Computed values

alpha-sodium metaaluminate by r²SCAN -> lattice thermal conductivity along a at 300 K by the Boltzmann equation in r2SCAN 27.84 W/(m K), lattice thermal conductivity along b at 300 K by the Boltzmann equation in r2SCAN 27.84 W/(m K), lattice thermal conductivity along c at 300 K by the Boltzmann equation in r2SCAN 13.27 W/(m K), free path beyond which half of the heat is carried at 300 K by the Boltzmann equation in r2SCAN 14.4 nm, mean lattice thermal conductivity with one isotope of each element at 300 K by the Boltzmann equation in r2SCAN 23.00 W/(m K), share of the heat-carrying phonons' scattering that is by four-phonon collisions at 300 K by the Boltzmann equation in r2SCAN 7.0 %
BaLu<sub>2</sub>O<sub>4</sub> [Cmcm] by r²SCAN -> lattice thermal conductivity along a at 300 K by the Boltzmann equation in r2SCAN 10.08 W/(m K), lattice thermal conductivity along b at 300 K by the Boltzmann equation in r2SCAN 6.30 W/(m K), lattice thermal conductivity along c at 300 K by the Boltzmann equation in r2SCAN 6.07 W/(m K), free path beyond which half of the heat is carried at 300 K by the Boltzmann equation in r2SCAN 27.4 nm, mean lattice thermal conductivity with one isotope of each element at 300 K by the Boltzmann equation in r2SCAN 7.50 W/(m K), share of the heat-carrying phonons' scattering that is by four-phonon collisions at 300 K by the Boltzmann equation in r2SCAN 6.7 %
CdSb<sub>2</sub> [I4<sub>1</sub>22] by r2SCAN+rVV10 -> lattice thermal conductivity along a at 300 K by the Boltzmann equation in r2SCAN 1.34 W/(m K), lattice thermal conductivity along b at 300 K by the Boltzmann equation in r2SCAN 1.34 W/(m K), lattice thermal conductivity along c at 300 K by the Boltzmann equation in r2SCAN 2.53 W/(m K), free path beyond which half of the heat is carried at 300 K by the Boltzmann equation in r2SCAN 41.3 nm, mean lattice thermal conductivity with one isotope of each element at 300 K by the Boltzmann equation in r2SCAN 1.74 W/(m K), share of the heat-carrying phonons' scattering that is by four-phonon collisions at 300 K by the Boltzmann equation in r2SCAN 14.6 %
orthorhombic calcium metatantalate by r²SCAN -> lattice thermal conductivity along a at 300 K by the Boltzmann equation in r2SCAN 4.28 W/(m K), lattice thermal conductivity along b at 300 K by the Boltzmann equation in r2SCAN 9.72 W/(m K), lattice thermal conductivity along c at 300 K by the Boltzmann equation in r2SCAN 3.71 W/(m K), free path beyond which half of the heat is carried at 300 K by the Boltzmann equation in r2SCAN 23.2 nm, mean lattice thermal conductivity with one isotope of each element at 300 K by the Boltzmann equation in r2SCAN 5.95 W/(m K), share of the heat-carrying phonons' scattering that is by four-phonon collisions at 300 K by the Boltzmann equation in r2SCAN 5.5 %
CdCu<sub>2</sub>SeSnTe<sub>3</sub> [Cm] by r²SCAN -> lattice thermal conductivity along a at 300 K by the Boltzmann equation in r2SCAN 4.55 W/(m K), lattice thermal conductivity along b at 300 K by the Boltzmann equation in r2SCAN 4.30 W/(m K), lattice thermal conductivity along c at 300 K by the Boltzmann equation in r2SCAN 4.03 W/(m K), free path beyond which half of the heat is carried at 300 K by the Boltzmann equation in r2SCAN 106.8 nm, mean lattice thermal conductivity with one isotope of each element at 300 K by the Boltzmann equation in r2SCAN 4.25 W/(m K), share of the heat-carrying phonons' scattering that is by four-phonon collisions at 300 K by the Boltzmann equation in r2SCAN 15.2 %
AsHfSe [Immm] by r²SCAN (remark: without scattering by electrons; metallic, and in good metals electrons carry most of the heat; the lattice part leaves out scattering by electrons, so may be too high) -> lattice thermal conductivity along a at 300 K by the Boltzmann equation in r2SCAN 15.40 W/(m K), lattice thermal conductivity along b at 300 K by the Boltzmann equation in r2SCAN 11.43 W/(m K), lattice thermal conductivity along c at 300 K by the Boltzmann equation in r2SCAN 8.68 W/(m K), mean lattice thermal conductivity with one isotope of each element at 300 K by the Boltzmann equation in r2SCAN 12.34 W/(m K), lattice thermal conductivity in its best direction at 300 K by the Boltzmann equation in r2SCAN 15.40 W/(m K)
AuGaSTe [Cc] by r2SCAN+rVV10 -> lattice thermal conductivity along a at 300 K by the Boltzmann equation in r2SCAN 0.93 W/(m K), lattice thermal conductivity along b at 300 K by the Boltzmann equation in r2SCAN 0.45 W/(m K), lattice thermal conductivity along c at 300 K by the Boltzmann equation in r2SCAN 1.10 W/(m K), free path beyond which half of the heat is carried at 300 K by the Boltzmann equation in r2SCAN 5.3 nm, mean lattice thermal conductivity with one isotope of each element at 300 K by the Boltzmann equation in r2SCAN 0.73 W/(m K), share of the heat-carrying phonons' scattering that is by four-phonon collisions at 300 K by the Boltzmann equation in r2SCAN 35.4 %
ThTi<sub>2</sub>O<sub>6</sub> (thorium titanate) [C2/m] by r²SCAN -> lattice thermal conductivity along a at 300 K by the Boltzmann equation in r2SCAN 3.22 W/(m K), lattice thermal conductivity along b at 300 K by the Boltzmann equation in r2SCAN 5.28 W/(m K), lattice thermal conductivity along c at 300 K by the Boltzmann equation in r2SCAN 3.08 W/(m K), free path beyond which half of the heat is carried at 300 K by the Boltzmann equation in r2SCAN 32.8 nm, mean lattice thermal conductivity with one isotope of each element at 300 K by the Boltzmann equation in r2SCAN 3.99 W/(m K), share of the heat-carrying phonons' scattering that is by four-phonon collisions at 300 K by the Boltzmann equation in r2SCAN 16.3 %
In<sub>2</sub>Te<sub>8</sub>Zn<sub>5</sub> [I-4m2] by r²SCAN -> lattice thermal conductivity along a at 300 K by the Boltzmann equation in r2SCAN 4.23 W/(m K), lattice thermal conductivity along b at 300 K by the Boltzmann equation in r2SCAN 4.23 W/(m K), lattice thermal conductivity along c at 300 K by the Boltzmann equation in r2SCAN 4.14 W/(m K), free path beyond which half of the heat is carried at 300 K by the Boltzmann equation in r2SCAN 81.3 nm, mean lattice thermal conductivity with one isotope of each element at 300 K by the Boltzmann equation in r2SCAN 4.28 W/(m K), share of the heat-carrying phonons' scattering that is by four-phonon collisions at 300 K by the Boltzmann equation in r2SCAN 12.6 %
Y3BiO7 [Cmcm] by r²SCAN -> lattice thermal conductivity along a at 300 K by the Boltzmann equation in r2SCAN 2.61 W/(m K), lattice thermal conductivity along b at 300 K by the Boltzmann equation in r2SCAN 2.45 W/(m K), lattice thermal conductivity along c at 300 K by the Boltzmann equation in r2SCAN 3.39 W/(m K), free path beyond which half of the heat is carried at 300 K by the Boltzmann equation in r2SCAN 27.6 nm, mean lattice thermal conductivity with one isotope of each element at 300 K by the Boltzmann equation in r2SCAN 2.82 W/(m K), share of the heat-carrying phonons' scattering that is by four-phonon collisions at 300 K by the Boltzmann equation in r2SCAN 19.4 %
HSiY [Cmcm] by r²SCAN (remark: without scattering by electrons; metallic, and in good metals electrons carry most of the heat; the lattice part leaves out scattering by electrons, so may be too high) -> lattice thermal conductivity along a at 300 K by the Boltzmann equation in r2SCAN 16.38 W/(m K), lattice thermal conductivity along b at 300 K by the Boltzmann equation in r2SCAN 10.85 W/(m K), lattice thermal conductivity along c at 300 K by the Boltzmann equation in r2SCAN 21.48 W/(m K), mean lattice thermal conductivity with one isotope of each element at 300 K by the Boltzmann equation in r2SCAN 16.35 W/(m K), lattice thermal conductivity in its best direction at 300 K by the Boltzmann equation in r2SCAN 21.48 W/(m K)
AlGaP<sub>2</sub> [P-4m2] by r²SCAN -> lattice thermal conductivity along a at 300 K by the Boltzmann equation in r2SCAN 57.21 W/(m K), lattice thermal conductivity along b at 300 K by the Boltzmann equation in r2SCAN 57.21 W/(m K), lattice thermal conductivity along c at 300 K by the Boltzmann equation in r2SCAN 43.25 W/(m K), free path beyond which half of the heat is carried at 300 K by the Boltzmann equation in r2SCAN 323.0 nm, mean lattice thermal conductivity with one isotope of each element at 300 K by the Boltzmann equation in r2SCAN 54.04 W/(m K), share of the heat-carrying phonons' scattering that is by four-phonon collisions at 300 K by the Boltzmann equation in r2SCAN 5.8 %
tetragonal CuGa2AsTe2 [No. 119] by r2SCAN+rVV10 -> lattice thermal conductivity along a at 300 K by the Boltzmann equation in r2SCAN 16.02 W/(m K), lattice thermal conductivity along b at 300 K by the Boltzmann equation in r2SCAN 16.02 W/(m K), lattice thermal conductivity along c at 300 K by the Boltzmann equation in r2SCAN 9.88 W/(m K), free path beyond which half of the heat is carried at 300 K by the Boltzmann equation in r2SCAN 113.3 nm, mean lattice thermal conductivity with one isotope of each element at 300 K by the Boltzmann equation in r2SCAN 14.38 W/(m K), share of the heat-carrying phonons' scattering that is by four-phonon collisions at 300 K by the Boltzmann equation in r2SCAN 13.9 %
monoclinic gallium sesquisulfide [Cc] by r²SCAN -> lattice thermal conductivity along a at 300 K by the Boltzmann equation in r2SCAN 8.01 W/(m K), lattice thermal conductivity along b at 300 K by the Boltzmann equation in r2SCAN 6.42 W/(m K), lattice thermal conductivity along c at 300 K by the Boltzmann equation in r2SCAN 10.76 W/(m K), free path beyond which half of the heat is carried at 300 K by the Boltzmann equation in r2SCAN 100.6 nm, mean lattice thermal conductivity with one isotope of each element at 300 K by the Boltzmann equation in r2SCAN 8.09 W/(m K), share of the heat-carrying phonons' scattering that is by four-phonon collisions at 300 K by the Boltzmann equation in r2SCAN 10.5 %
As<sub>3</sub>Ga<sub>4</sub>P [P-43m] by r2SCAN+rVV10 -> lattice thermal conductivity along a at 300 K by the Boltzmann equation in r2SCAN 39.43 W/(m K), lattice thermal conductivity along b at 300 K by the Boltzmann equation in r2SCAN 39.43 W/(m K), lattice thermal conductivity along c at 300 K by the Boltzmann equation in r2SCAN 39.43 W/(m K), free path beyond which half of the heat is carried at 300 K by the Boltzmann equation in r2SCAN 378.0 nm, mean lattice thermal conductivity with one isotope of each element at 300 K by the Boltzmann equation in r2SCAN 40.13 W/(m K), share of the heat-carrying phonons' scattering that is by four-phonon collisions at 300 K by the Boltzmann equation in r2SCAN 9.0 %
GeO<sub>4</sub>Ti [Cmmm] by r²SCAN -> lattice thermal conductivity along a at 300 K by the Boltzmann equation in r2SCAN 12.61 W/(m K), lattice thermal conductivity along b at 300 K by the Boltzmann equation in r2SCAN 16.23 W/(m K), lattice thermal conductivity along c at 300 K by the Boltzmann equation in r2SCAN 27.50 W/(m K), free path beyond which half of the heat is carried at 300 K by the Boltzmann equation in r2SCAN 22.7 nm, mean lattice thermal conductivity with one isotope of each element at 300 K by the Boltzmann equation in r2SCAN 19.08 W/(m K), share of the heat-carrying phonons' scattering that is by four-phonon collisions at 300 K by the Boltzmann equation in r2SCAN 7.2 %
wurtzite-derived beryllium silicon nitride by r²SCAN -> lattice thermal conductivity along a at 300 K by the Boltzmann equation in r2SCAN 146.64 W/(m K), lattice thermal conductivity along b at 300 K by the Boltzmann equation in r2SCAN 140.83 W/(m K), lattice thermal conductivity along c at 300 K by the Boltzmann equation in r2SCAN 145.90 W/(m K), free path beyond which half of the heat is carried at 300 K by the Boltzmann equation in r2SCAN 192.7 nm, mean lattice thermal conductivity with one isotope of each element at 300 K by the Boltzmann equation in r2SCAN 149.78 W/(m K), share of the heat-carrying phonons' scattering that is by four-phonon collisions at 300 K by the Boltzmann equation in r2SCAN 2.0 %
As<sub>3</sub>Cd<sub>2</sub>Ge<sub>2</sub>P [C2] by r²SCAN -> lattice thermal conductivity along a at 300 K by the Boltzmann equation in r2SCAN 7.03 W/(m K), lattice thermal conductivity along b at 300 K by the Boltzmann equation in r2SCAN 7.22 W/(m K), lattice thermal conductivity along c at 300 K by the Boltzmann equation in r2SCAN 7.29 W/(m K), free path beyond which half of the heat is carried at 300 K by the Boltzmann equation in r2SCAN 223.0 nm, mean lattice thermal conductivity with one isotope of each element at 300 K by the Boltzmann equation in r2SCAN 7.30 W/(m K), share of the heat-carrying phonons' scattering that is by four-phonon collisions at 300 K by the Boltzmann equation in r2SCAN 11.5 %
Cd2OS [I-42d] by r²SCAN -> lattice thermal conductivity along a at 300 K by the Boltzmann equation in r2SCAN 5.33 W/(m K), lattice thermal conductivity along b at 300 K by the Boltzmann equation in r2SCAN 5.33 W/(m K), lattice thermal conductivity along c at 300 K by the Boltzmann equation in r2SCAN 4.87 W/(m K), free path beyond which half of the heat is carried at 300 K by the Boltzmann equation in r2SCAN 39.6 nm, mean lattice thermal conductivity with one isotope of each element at 300 K by the Boltzmann equation in r2SCAN 5.29 W/(m K), share of the heat-carrying phonons' scattering that is by four-phonon collisions at 300 K by the Boltzmann equation in r2SCAN 20.1 %
In2GeSe [I-42d] by r2SCAN+rVV10 -> lattice thermal conductivity along a at 300 K by the Boltzmann equation in r2SCAN 6.53 W/(m K), lattice thermal conductivity along b at 300 K by the Boltzmann equation in r2SCAN 6.53 W/(m K), lattice thermal conductivity along c at 300 K by the Boltzmann equation in r2SCAN 6.21 W/(m K), free path beyond which half of the heat is carried at 300 K by the Boltzmann equation in r2SCAN 119.3 nm, mean lattice thermal conductivity with one isotope of each element at 300 K by the Boltzmann equation in r2SCAN 6.48 W/(m K), share of the heat-carrying phonons' scattering that is by four-phonon collisions at 300 K by the Boltzmann equation in r2SCAN 18.0 %
Nd<sub>2</sub>O<sub>5</sub>Pd<sub>2</sub> [P4<sub>2</sub>/m] by r²SCAN -> lattice thermal conductivity along a at 300 K by the Boltzmann equation in r2SCAN 6.77 W/(m K), lattice thermal conductivity along b at 300 K by the Boltzmann equation in r2SCAN 6.77 W/(m K), lattice thermal conductivity along c at 300 K by the Boltzmann equation in r2SCAN 9.63 W/(m K), free path beyond which half of the heat is carried at 300 K by the Boltzmann equation in r2SCAN 66.9 nm, mean lattice thermal conductivity with one isotope of each element at 300 K by the Boltzmann equation in r2SCAN 7.92 W/(m K), share of the heat-carrying phonons' scattering that is by four-phonon collisions at 300 K by the Boltzmann equation in r2SCAN 4.9 %
Al<sub>2</sub>GeS [I-42d] by r²SCAN -> lattice thermal conductivity along a at 300 K by the Boltzmann equation in r2SCAN 16.33 W/(m K), lattice thermal conductivity along b at 300 K by the Boltzmann equation in r2SCAN 16.33 W/(m K), lattice thermal conductivity along c at 300 K by the Boltzmann equation in r2SCAN 17.46 W/(m K), free path beyond which half of the heat is carried at 300 K by the Boltzmann equation in r2SCAN 146.4 nm, mean lattice thermal conductivity with one isotope of each element at 300 K by the Boltzmann equation in r2SCAN 17.47 W/(m K), share of the heat-carrying phonons' scattering that is by four-phonon collisions at 300 K by the Boltzmann equation in r2SCAN 6.9 %
CuMg2InSe4 [Cm] by r2SCAN+rVV10 -> lattice thermal conductivity along a at 300 K by the Boltzmann equation in r2SCAN 4.03 W/(m K), lattice thermal conductivity along b at 300 K by the Boltzmann equation in r2SCAN 4.60 W/(m K), lattice thermal conductivity along c at 300 K by the Boltzmann equation in r2SCAN 3.55 W/(m K), free path beyond which half of the heat is carried at 300 K by the Boltzmann equation in r2SCAN 61.3 nm, mean lattice thermal conductivity with one isotope of each element at 300 K by the Boltzmann equation in r2SCAN 4.11 W/(m K), share of the heat-carrying phonons' scattering that is by four-phonon collisions at 300 K by the Boltzmann equation in r2SCAN 16.6 %
MoF<sub>3</sub> (molybdenum(III) fluoride) [R-3c] by r²SCAN (remark: without scattering by spins) -> lattice thermal conductivity along a at 300 K by the Boltzmann equation in r2SCAN 6.21 W/(m K), lattice thermal conductivity along b at 300 K by the Boltzmann equation in r2SCAN 6.21 W/(m K), lattice thermal conductivity along c at 300 K by the Boltzmann equation in r2SCAN 10.60 W/(m K), mean lattice thermal conductivity with one isotope of each element at 300 K by the Boltzmann equation in r2SCAN 7.72 W/(m K), lattice thermal conductivity in its best direction at 300 K by the Boltzmann equation in r2SCAN 10.60 W/(m K)